Calculated properties

We ran PBEsol on the band of the O-H stretch of hydrogen-bonded OH bonded to Si (the lower in wavenumber of 2 such; one mode per cell) at the reacting site after the step O-H* + Mo(NtBu)2(NMe2)2 → O-Mo(NtBu)2(NMe2)* + HNMe2 on OH-terminated α-cristobalite SiO₂(101) with 4.9 single Si-OH groups per nm² (cell area 1.6 nm²) (remark: not checked against measurements; the product may have lower forms) and found that its IR intensity per cell with the field normal to the surface is 580 km/mol. We ran transition-state theory on rev-vdW-DF2//r2SCAN+rVV10 on bis(cyclopentadienyl)dihydridomolybdenum adsorbed on a full inhibitor layer of bis(dimethylamino)dimethylsilane (bound by SiMe2(NMe2)2 → SiC4H12N* + C2H6N*; 1.3 per nm²) on pristine W(110) (1.48 nm² supercell) (remark: not checked against measurements; with estimated vibrations) and found that its Arrhenius E_des for intact molecular desorption at 250 °C is 0.48 eV, its log10 of the molecular desorption rate constant in s⁻¹ at 150 °C is 11.2, its log10 of the molecular desorption rate constant in s⁻¹ at 250 °C is 12.4 and its log10 of the molecular desorption rate constant in s⁻¹ at 350 °C is 13.1.